Simulation summary

| crystal | space group | experiment | functional | calculated band gap [eV] |
|---|---|---|---|---|
| Ba2CrSe2Br2 | I4/mmm | - | r2SCAN+rVV10 | 1.4 |
| KIO3 | Cm | KIO3 (P1): optical gap 4.02 eV (single crystal, 298 K, optical absorption edge) | DFT-r2SCAN | 3.4 |
| calcium lead titanium oxide CaPbTi2O6 | R3 | - | HSE06 with spin-orbit coupling | 3.4 |
| Au2Zn2Sn | I4/mmm | - | DFT-r2SCAN | 0.0 |
| Na2LiSbSe3 | P213 | - | r2SCAN+rVV10 | 2.3 |
| AgSnTeI | P3m1 | - | DFT-HSE06 | 1.3 |
| rubidium platinum fluoride Rb2PtF6 | P-3m1 | - | DFT-r2SCAN | 3.2 |
| rubidium aluminum hydride RbAlH4 | F-43m | - | DFT-r2SCAN | 5.7 |